Calculations on GaInNAs (P3m1) with GGA-PBE (remark: without LO-TO splitting) yield a highest phonon wavenumber at q = 0 (without LO–TO splitting) of 517 cm⁻¹.

Calculations on ordered Sc0.6In0.4N (I4/mmm) ((001) plane strained biaxially by +1.5%) with PET-MAD-S 1.6 (machine-learned potential) (remark: without LO-TO splitting) yield a highest phonon wavenumber at q = 0 (without LO–TO splitting) of 637 cm⁻¹.

With PET-OMat-S (machine-learned potential), we obtain for RuFeTe2Se2 (P2/m) (+1.5% equibiaxial strain in (100), other strain components zero) (remark: without LO-TO splitting) a highest phonon wavenumber at q = 0 (without LO–TO splitting) of 268 cm⁻¹.

With r²SCAN, we obtain for marcasite-type RuSb2 (Pnnm) ((100) plane strained biaxially by +1.5%) (remark: without LO-TO splitting) a highest phonon wavenumber at q = 0 (without LO–TO splitting) of 237 cm⁻¹.